First-principles data

A Zn atom (bonded to 4 O; 3.89 Å from the defect) at an O vacancy holding one H (charge -1; as H on metal; the missing O was bonded to 2 Ga and 1 Zn; nearest metals Ga at 1.6 Å, Zn at 1.8 Å, Ga at 3.1 Å, Zn at 3.4 Å and Ga at 3.5 Å) in amorphous Ga-Zn oxide (Ga:Zn = 2:1) was studied in LAK on r2SCAN geometries (remark: such values missed their lab check; a learned potential made the glass; metals trap two of the electrons), where its QCC C_Q for Zn-67 equals 16.8 MHz.

Sc_{Hf}-Si_{Hf} in monoclinic HfO₂ (C1-symmetric defect with net charge -2) was studied in r2SCAN, where its ⟨d(Si–O)⟩ over 3 O neighbors of the defect Si equals 1.669 Å and its net μ_spin equals 1 Bohr magnetons.

Within B2GP-PLYP-D3(BJ)//ωB97X-D3(BJ), the gas-phase dissociative electron attachment e⁻ + Co(C2Me2)(CO)2(NO) → Co(C2Me2)(CO)2 + NO⁻ (C2Me2: 2-butyne) (remark: not checked against measurements; spin-contaminated) is found to have a thermochemical threshold Eth(0 K) of 0.51 eV.

The reaction SiCl3* → SiCl2* + Cl* (decomposition of an adsorbed fragment; the group's Cl moves to a surface Si atom that is two bonds from its site, and its Si atom bonds to a surface Ge atom that is two bonds from its site) at the two atoms of one dimer (Si-SiCl3 and Si-Cl) on otherwise clean Si₀.₅Ge₀.₅(001)(2×1) of an unrelaxed epilayer lattice-locked to silicon, −2.0% biaxial strain (slab model with a 2.36 nm² lateral cell) was studied in rev-vdW-DF2//r2SCAN+rVV10 (remark: not checked against measurements; a state with two lone dangling bonds may have a lower, spin-polarized form; one random arrangement of the alloy), where its ΔrE equals 0.32 eV.

Within ωB97M-V//ωB97X-D3(BJ), the reaction of Hf(CH₃O)₄ with CH₃CH₂OH to form Hf(CH₃CH₂O)(CH₃O)₃ and CH₃OH in the gas phase (remark: this method missed its lab check on activation energies; the saddle lies below the separated products) is found to have a 298 K activation enthalpy for the singlet channel measured from the separated-reactant asymptote of -22.0 kJ mol⁻¹.

Within HSE06 ΔSCF on r2SCAN+rVV10 geometries, an Al atom (in AlCl; bonded to Cl, and to 3 O of the surface) of the adsorbed product of the step O-H* + O-AlMeCl* → (O)2AlCl* + CH4 (earlier: AlMe2Cl monomer binds at O-H and loses Me as CH4) on amorphous Ta₂O₅ with a surface OH density of 4.7 nm⁻² (adsorbed at an areal density of 0.79/nm²) (remark: its lab check passed, but had no case like this; one small patch, and a learned potential made the glass; the surface is metastable, as it has a lower form; its calibration, in a metal, may not carry over; the product may have lower forms) is found to have an Al 2p3/2 core ionization energy (relative to the vacuum level of the surface with no adsorbate, calibrated using one experimental peak) of 79.26 eV.

Within rev-vdW-DF2, the band of the C-H stretch of CH2 bonded to C and three Ru (the higher in wavenumber of 2 such; one mode per cell) at the reacting site after the step ZnEt* → Zn* + Et* (earlier: ZnEt2 dissociates at its bond to Et) on bare Ru(0001) (1.0 nm² cell) (remark: the product may have lower forms) is found to have an average bond length for the stretching mode of 1.161 Å.

Within HSE06, Nb_{Zr}-Fᵢ in monoclinic ZrO₂ (charge -1, spin 1/2, about C1 symmetry, nucleus: O with 1 Nb at 1.99 Å and 2 Zr at 2.07 to 2.08 Å, 1.99 Å from the atom with the most spin) is found to have a ¹⁷O A-tensor eigenvalue of smallest magnitude of -3.85 MHz, an intermediate-magnitude principal value of the ¹⁷O hyperfine tensor of 6.92 MHz, a principal component of A(¹⁷O) with the largest absolute value of 8.75 MHz and a core-polarisation term of the isotropic ¹⁷O HFCC of 0.93 MHz.

A Zn atom (bonded to 4 O; 3.90 Å from the defect) at an O vacancy holding one H (charge +1; as H on metal; the missing O was bonded to 2 Ga and 2 Zn; nearest metals Ga at 1.8 Å, Ga at 1.9 Å, Zn at 2.5 Å, Zn at 2.7 Å and Zn at 3.3 Å) in non-crystalline In–Ga–Zn oxide with [In]:[Ga]:[Zn] = 1:1:4 was studied in HSE06 on r2SCAN geometries (remark: such values missed their lab check; a learned potential made the glass; includes a lasting rearrangement of the glass), where its QCC C_Q for Zn-67 equals -11.1 MHz.

Rh_{Hf} in ordered Hf₀.₅Zr₀.₅O₂ in No. 65 was studied in r2SCAN (remark: the spin is unsure), where its unpaired-electron count n_unp at a net charge of +2 equals 3, its unpaired-electron count n_unp at a net charge of +1 equals 2, its unpaired-electron count n_unp at a net charge of 0 equals 1, its unpaired-electron count n_unp at a net charge of -1 equals 0.0, its unpaired-electron count n_unp at a net charge of -2 equals 1 and its unpaired-electron count n_unp at a net charge of -3 equals 2.

Within r2SCAN+rVV10, substitutional F on the Te site in freestanding GaTe monolayer (remark: not checked against measurements) is found to have an E_f(q = 0), F₂ gas and solid Te references of -1.38 eV.

Within r2SCAN, an extra Sn atom in organosilicate glass (SiCOH) with one methyl group to each Si (Fermi level at mid-gap) (remark: not checked against measurements; the glass is a bond-switching model; a higher charge may be more stable; no lower charge was tried) is found to have an energetically favoured charge state of 0.00 e.